{"compound": "HfO2", "space_group": "Pca21", "system": "Al on Hf's site next to a vacancy of O, charge 0, spin 1/2, on the O site with 4 Hf at a mean 2.18 Å, about C1 symmetry, nucleus: O with 4 Hf at 2.12 to 2.32 Å, 4.12 Å from the atom with the most spin", "method": "PBEsol on HSE06 geometries", "remark": "the electron may be partly the host's own", "¹⁷O hyperfine coupling (Axx + Ayy + Azz)/3 [MHz]": -6.17, "anisotropic ¹⁷O hyperfine coupling constant b (A∥ = a + 2b) [MHz]": -2.65, "atomic spin population (Voronoi partitioning) [electrons]": 0.049}
{"compound": "amorphous In-Ga-Zn-O (In:Ga:Zn = 1:4:1)", "system": "Zn atom (bonded to 5 O; 3.09 Å from the defect) at an O vacancy (charge 0; the missing O was bonded to 2 Ga; nearest metals Ga at 1.7 Å, Ga at 1.7 Å, Zn at 2.7 Å, Ga at 2.9 Å and Zn at 3.1 Å)", "method": "r2SCAN", "remark": "not checked against measurements; a learned potential made the glass; with the core hole its sign may differ", "initial-state Zn 1s core-level shift (CLS) from the mean Zn binding energy in the defect-free film [eV]": -0.36, "Zn 1s binding energy shift without final-state effects, relative to the same atom in the absence of the defect [eV]": 0.19}
{"compound": "amorphous In-Ga-Zn-O (In:Ga:Zn = 1:3:6)", "system": "O atom (bonded to 2 Ga and 1 Zn at 1.89 to 1.94 Å), defect-free, quenched sample 6", "method": "HSE06 on r2SCAN geometries", "remark": "such values missed their lab check; a learned potential made the glass", "NQCC C_Q for ¹⁷O [MHz]": 5.65}
{"compound": "rupture of the Si–N linkage upon OH⁻ attack on Si(NH₂)₃–NH₂ (a molecular model of silicon nitride) in aqueous media", "system": "4 further explicit waters, etchant at 1 mol/L, associative path", "method": "r2SCAN-D4/SMD//B3LYP-D4", "remark": "this method missed its lab check; ωB97M-V's Si-N barriers are far below those from measured etch rates", "free energy of activation ΔG_act (25 °C, max. rise from reactants or any prior minimum) [kJ mol⁻¹]": 56.8, "log10 of the Eyring rate constant per bond (s⁻¹) at 25 °C and 1 M etchant": 2.8}
{"compound": "added oxygen atom in amorphous VN", "system": "begun with parallel moments, in one cell, at the highest saddle of the easiest endless path, with nearby atoms V 1.85, V 1.94, V 1.98, V 2.13, V 2.17 Å away, without zero-point energy", "method": "r2SCAN on rescaled PBEsol geometries", "remark": "not checked against measurements; this functional tends to overestimate metals' moments; for H in metallic glasses such barriers are mostly above the measured ones; a learned potential made the glass", "permeation activation energy (per atom, referenced to gas-phase triplet O₂) [eV]": -0.18}
{"compound": "H elimination from adsorbed Ru(dmbd)(CO)₃, Ru(dmbd)(CO)₃* → Ru(CH₃C(CH₂)C(CH₂)CH₂)(CO)₃* + H*, on Ru(10-15) at a NH precoverage of 5.9 nm⁻²", "system": "1.69 nm² cell, dmbd: 2,3-dimethylbutadiene", "method": "harmonic transition-state theory on optB88-vdW//rev-vdW-DF2", "remark": "the same calculation in rev-vdW-DF2 missed its lab check on clean surfaces' barriers; the layer rearranges into a higher form than its reference, and a lower one may exist; an adsorbed state may be short-lived; the barrier may be far too high, as the path may not begin at the reactant's lowest pose; the search may have missed a lower arrangement of the layer; may be too fast, as any rise to the separated fragments isn't counted; further bonds break past the saddle", "log10 of the forward rate coefficient in s⁻¹ at 200 °C": 8.9, "log10 of the forward rate coefficient in s⁻¹ at 300 °C": 9.6, "log10 of the forward rate coefficient in s⁻¹ at 400 °C": 10.0}
{"compound": "the gas-phase oxidative addition MoBr4 + HI → MoHBr4I", "method": "PW6B95-D3(BJ) on a saddle from the learned potential OrbMol-v2", "remark": "not checked against measurements; DFT didn't confirm this saddle", "Eel(TS) − ΣE_el(isolated reactants) for the singlet path [kJ mol⁻¹]": 91.2, "electronic energy of the transition state with respect to the separated reactants, triplet pathway [kJ mol⁻¹]": 126.2}
{"compound": "monoclinic ZrO2", "space_group": "P21/c", "system": "Ge on Zr's site next to Si on Zr's site, charge -2, C1 symmetry, local vibrational mode: the 3rd highest of 3, mainly a stretch of O-Si", "method": "r2SCAN", "remark": "its lab check passed, but had no case like this; the structure may be metastable in r2SCAN", "²⁸Si→³⁰Si isotope shift of the harmonic frequency for the defect's Si atom [cm⁻¹]": -6.4, "¹⁶O → ¹⁸O isotope shift of the harmonic frequency for an O atom 1.65 Å from the defect Si atom [cm⁻¹]": -29.8}
{"compound": "an extra Mg atom in amorphous TaC", "system": "relaxed from the largest voids, mean over sites", "method": "RPBE on r2SCAN geometries", "remark": "not checked against measurements; a learned potential made the glass; an estimate, as the glass settled further at some sites; the glass settled further at some sites", "solution energy relative to bulk Mg [eV]": -0.35}
{"compound": "hydroxylated bixbyite Y2O3(111), with 3.1 bridging OH per nm²", "system": "O atom (in C5H7O2; bonded to C, and to Y of the surface; accepting an H bond from O) of reacted acetylacetone (enol) (split into C5H7O2 (on Y) and H (on O)), coverage 0.52 per nm²", "method": "r2SCAN on r2SCAN+rVV10 geometries", "remark": "other products may be lower", "atoms-in-molecules (AIM) charge on O in the ground state [e]": -1.27, "Bader atomic charge q(O) in the core-hole final state, hole charge counted [e]": -0.76, "adsorbate Bader electron gain in the core-hole state (overstates charge transfer)": 0.15}
{"compound": "α-SiO₂ (quartz) (10-10) with 7.6 vicinal Si–OH per nm²", "system": "etch step (*O)2SiF2 + HF(g) + HF(g) → (*O)SiF3 + *OH + HF(g) (HF breaking the Si-O back bond, with a second HF as the proton's relay; once the site has reacted with 1 HF), 1.31 nm² cell", "method": "rev-vdW-DF2//r2SCAN+rVV10", "remark": "not checked against measurements", "co-adsorption energy of the two reactant molecules (negative if bound) [eV]": -1.26, "ΔE_rxn with reactants and products at infinite separation [eV]": 0.07, "reaction energy E_rxn (separated reactants to separated products, best of the sites sampled) [eV]": -0.56, "ΔE (separated reactants → adsorbed products) [eV]": -0.18}
{"compound": "gaseous Ni(SiCl3)(tmeda)Cl", "system": "tmeda: tetramethylethylenediamine", "method": "ωB97M-V//ωB97X-D3(BJ)", "remark": "a ground state's spin is unsure", "energy of the singlet state with respect to the triplet state [kJ mol⁻¹]": 13.4}
{"compound": "Si₂H₆* + Br* → SiH₃SiH₂* + HBr* step on Si-terminated NbSi₂(10-12) bearing a Br precoverage of 6.5 atoms per nm²", "system": "1.53 nm² cell", "method": "harmonic transition-state theory on rev-vdW-DF2", "remark": "this method missed its lab check on clean surfaces' barriers; the surface itself rearranges; the layer rearranges into a higher form than its reference, and a lower one may exist; an adsorbed state may be short-lived; the barrier may be too high, as the path starts above the reactants' lowest state", "log10 kb (s⁻¹ per site, unit coverages) at 300 °C": -3.2}
{"compound": "(100)-oriented t-HfO₂ (P42/nmc) between two iridium (110) electrodes shorted together", "system": "8 cation planes thick, clamped to the polar phase's lattice, pseudocubic indices, fourfold axis in the plane along the polar phase's long axis, fcc Ir strained to fit the film, abrupt single-domain model", "method": "LDA on r2SCAN+rVV10 geometries", "remark": "not checked against measurements", "total energy referenced to the corresponding polar-phase capacitor [meV per formula unit]": 74, "contribution of both interfaces and the field to the energy difference from the polar capacitor [J/m^2]": -0.07}
{"compound": "amorphous GeSe2", "system": "one N2 molecule, at one cell's bottleneck, centred 2.51 Å from the nearest atom of the undisturbed glass, closest contact N to Se 3.03 Å", "method": "rev-vdW-DF2 on r2SCAN+rVV10 geometries", "remark": "not checked against measurements; a learned potential made the glass; the top is approximate, as no saddle converged", "overall permeation barrier along the optimal minimum-energy path (MEP) through the glass, referenced to the isolated gas species [eV]": 0.51, "percolation barrier for diffusion through the glass, measured from the deepest site [eV]": 0.75}
{"compound": "gas-phase protolysis NiH(tmeda)Cl + H2 → NiH2(tmeda) + HCl", "system": "tmeda: tetramethylethylenediamine", "method": "collision-limit rate theory on PW6B95-D3(BJ)//ωB97X-D3(BJ)", "remark": "the same calculation in ωB97M-V missed its lab check on rates; no saddle was found, and the real rate may be far lower; a ground state's spin is unsure; needs a change of spin, so may be far slower", "upper limit of log10 of the reaction rate constant in cm³ per molecule per second (S = 1 pathway, 100 °C, P → ∞)": -28.6, "upper limit of log10 of the reaction rate constant in cm³ per molecule per second (S = 1 pathway, 200 °C, P → ∞)": -24.5, "upper limit of log10 of the reaction rate constant in cm³ per molecule per second (S = 1 pathway, 300 °C, P → ∞)": -21.8, "upper limit of log10 of the reaction rate constant in cm³ per molecule per second (S = 1 pathway, 400 °C, P → ∞)": -19.9}
{"compound": "HfN", "space_group": "Fm-3m", "system": "free-standing 1.35 nm thick (100) film, 6 atomic layers", "method": "PBEsol + non-self-consistent spin-orbit coupling on rescaled r2SCAN geometries", "density of states at the Fermi level [states/(eV atom)]": 0.235}
{"compound": "ZrSiO₄", "space_group": "I4₁/amd", "system": "fluorine-for-oxygen substitution (FO), charge 0, spin 1/2, about Cs symmetry", "method": "r2SCAN on HSE06 geometries", "remark": "this charge is never the stable one", "total fluorine spin population [electrons]": 0.05, "total oxygen spin population [electrons]": 0.17, "total silicon spin population [electrons]": 0.01, "total zirconium spin population [electrons]": 0.76}
{"compound": "adsorbate-free Al(111)", "system": "surface Al atom (bonded to 7 Al, and to N of the adsorbate; 0.3 Å above the adsorbate-free surface's top heavy atom) beside intact adsorbed N2H4, coverage 0.91 per nm²", "method": "r2SCAN+rVV10", "smallest bonded Al–Al distance [Å]": 2.83, "max. Al-Al bond distance [Å]": 3.02, "Al(surface)-N(adsorbate) bond distance [Å]": 2.09}
{"compound": "polar Pca2₁ ZrO₂ containing Ga on 6.25% of cation sites together with compensating O-site vacancies on 1.56% of O sites", "system": "clamped to the polar phase's (111) plane at +2% biaxial strain, in its own lowest orientation, one quasi-random Zr30Ga2O63 cell", "method": "LDA", "remark": "not checked against measurements", "total energy relative to the ferroelectric orthorhombic (Pca2_1) film [meV per formula unit]": 0.0}
{"compound": "second transition state in the aqueous cleavage of the Si-Si bond of SiH(OH)2-SiH3 (a cluster model of silicon) by water (helped by NH3)", "system": "3 further explicit waters, etchant at 1 mol/L, associative path; at this point: H transfer", "method": "ωB97M-V/SMD//B3LYP-D4", "Wiberg bond order (WBO) of the silicon–silicon bond to the leaving group": 0.90, "intrinsic atomic orbital partial charge on the central silicon atom [e]": 1.22, "leaving-silicon IAO charge [e]": 0.28}
{"compound": "3C-SiC", "space_group": "F-43m", "system": "interstitial H, net spin 1 μB at charge 0 and 0 μB at charge -1, in a metastable form at charge 0", "method": "HSE06", "remark": "one charge is never the lowest (negative U); such barriers missed their lab check, and real ones can be far lower", "classical e⁻ capture barrier (CCD curve crossing, q_initial = 0) [eV]": 0.32, "Eb (Marcus), electron capture, q = 0 [eV]": 0.23, "ΔEb for hole capture, q = -1 (classical, from potential energy curves along the configuration coordinate) [eV]": 0.14, "Marcus barrier for valence-band hole capture by the -1 charge state [eV]": 0.14}
{"compound": "bare (110)-oriented RuAl surface", "system": "ordered monolayer of the thiol C12H23F3S (R-SH → RS* + ½ H2, R = 12,12,12-trifluorododecyl), 3.99 molecules per nm², 1 per cell", "method": "optB88-vdW on rev-vdW-DF2 geometries", "remark": "not checked against measurements; r2SCAN+rVV10's magnetism here may be an artefact", "SAM formation energy per molecule vs the unfunctionalized surface and gas-phase precursor (negative if exothermic) [eV]": -3.53}
{"compound": "ZrC", "space_group": "Fm-3m", "system": "silicon diffusion by exchange with a vacancy, on C's site, paired with a vacancy of C", "method": "RPBE on r2SCAN geometries", "remark": "not checked against measurements", "vacancy–solute binding energy, positive for attraction [eV]": 0.12}
{"compound": "zinc-blende GaAs", "system": "complex formed by a sulfur-for-arsenic substitution and a gallium vacancy (SAs–VGa), charge -1, spin 1/2, about Cs symmetry, nucleus: As with 4 Ga at 2.45 to 2.50 Å, 4.17 Å from the atom with the most spin, mean of 2 alike", "method": "DD-PBE0 on HSE06 geometries", "quadrupole coupling constant e²qQ/h of ⁷⁵As [MHz]": 14.5, "atomic spin population (Voronoi partitioning) [electrons]": 0.040}
{"compound": "wurtzite GaN with Mg on 4.17% of the cation sites and Ta on 2.08% of the cation sites", "system": "stress-free, one quasi-random Ga45Mg2TaN48 cell, uniform polarization reversal through the layered hexagonal structure", "method": "r2SCAN+rVV10", "remark": "this method missed its lab check; real films switch at far lower fields", "intrinsic coercive field for forward switching, from the steepest slope of the energy path [MV/cm]": 37.3, "homogeneous-switching coercive field from the path's steepest slope, backward [MV/cm]": 37.5}
{"compound": "H-covered Ge(001)-2×1, strained by −1.5% in its plane", "system": "reaction H* + H* → H2(g) (recombinative desorption) at neighbouring atoms of two dimers in one row (Ge-H and Ge-H), 2.48 nm² cell", "method": "r2SCAN+rVV10", "ΔZPE‡ [eV]": -0.07, "ΔE_ZPE of the reaction, with the products at infinite separation [eV]": -0.14}
{"compound": "bare Rh(111) following nitrogen adsorption, 12.1 × 10¹⁴ cm⁻² N added", "system": "0.75 nm² cell", "method": "r2SCAN+rVV10", "remark": "a rebuilt layer, which a real surface needn't reach; from a provisional projection; r2SCAN+rVV10's magnetism here may be an artefact", "initial-state average ICOHP of the back bonds to Rh left unbroken, for surface Rh that gains 1 added N neighbors [eV]": -1.22, "mean ICOHP of the intact Rh–Rh back bonds after modification, for surface Rh bonded to 1 added N [eV]": -1.07}
{"compound": "gaseous RhCp(NH3)", "system": "name: ammine(cyclopentadienyl)rhodium", "method": "CCSD(T)//ωB97X-D3(BJ)", "remark": "not checked against measurements", "vertical ionization energy [eV]": 5.90, "AIE [eV]": 5.67}
{"compound": "unpassivated (10-10) face of wurtzite ZnO", "system": "ordered monolayer of the amine C10H6F17N (R-NH2 → RNH2*, R = 1H,1H,2H,2H-perfluorodecyl), 1.99 molecules per nm², 1 per cell", "method": "r2SCAN+rVV10 on rev-vdW-DF2 geometries", "remark": "not checked against measurements", "SAM formation energy per molecule vs the unfunctionalized surface and gas-phase precursor (negative if exothermic) [eV]": -2.47}
{"compound": "adsorbate-free Ir(111)", "system": "C atom (in a molecule with no bond to the surface; bonded to H, N and 2 C; one of 2 alike) of intact adsorbed SiH3(NiPr2), coverage 0.98 per nm²", "method": "r2SCAN+rVV10", "remark": "at best metastable, as a reacted form is lower", "bonded C–H distance [Å]": 1.11, "bonded C–N distance [Å]": 1.47, "interatomic distance between bonded C atoms [Å]": 1.52, "height h above the top non-H atom of the adsorbate-free slab [Å]": 3.4}
{"compound": "gaseous Ga(CH2tBu)Cl2", "system": "name: dichloro(neopentyl)gallium", "method": "binary-encounter-Bethe (BEB) theory on G0W0 levels//ωB97X-D3(BJ)", "remark": "not checked against measurements", "electron-impact ionization rate constant (Maxwellian EEDF, Te = 2 eV) [m³/s]": 3.9e-16, "electron-impact ionization rate constant (Maxwellian EEDF, Te = 3 eV) [m³/s]": 3.9e-15, "electron-impact ionization rate constant (Maxwellian EEDF, Te = 5 eV) [m³/s]": 2.9e-14, "electron-impact ionization rate constant (Maxwellian EEDF, Te = 10 eV) [m³/s]": 1.6e-13}